ZB gallium arsenide, F$_{As}$ defect, defect charge +2, point group C2v / RPBE at r2SCAN's lattice / average F–Ga bond length (2 bonds of the defect F, 64-site supercell, single k-point) 2.114 Å